Simulation summary

Task: estimate the HSE06 hybrid DFT result for Al1 Ca1 Cu2 in R3m, #160 (remark: doubtful: it includes the strain energy of another functional's geometry).
Answer: ΔH_f -0.16 eV per atom

Task: estimate the HSE06 hybrid DFT result for ordered Na0.5Li1.5CO3 in P-3m1, #164.
Answer: ΔH_f -1.77 eV per atom

Task: estimate the vdW-DF-cx result for Ir1 La1 O4 in P21/c, #14 (remark: doubtful: it includes the strain energy of another functional's geometry).
Answer: ΔH_f -2.08 eV per atom

Task: estimate the DFT-LDA result for Ca6 F1 N1 Si1 Sn1 in F-43m, #216.
Answer: ΔH_f -1.38 eV per atom

Q: What does vdW-DF3-opt1 give for Au5 Ga1 Sc6 in Cmmm, #65 (remark: doubtful: it includes the strain energy of another functional's geometry)?
A: The ΔH_f is -0.82 eV per atom.

Task: estimate the HSE06 hybrid DFT result for Ag1 In3 Pt2 Y3 in P-62m, #189 (remark: doubtful: it includes the strain energy of another functional's geometry).
Answer: ΔH_f -0.97 eV per atom

Q: What does DFT-LDA give for I4 Li1 Y1 in P2/m, #10?
A: The ΔH_f is -1.72 eV per atom.

Q: What does HSE06 hybrid DFT give for Hf6 N5 in C2/m, #12 (remark: doubtful: it includes the strain energy of another functional's geometry)?
A: The ΔH_f is -1.63 eV per atom.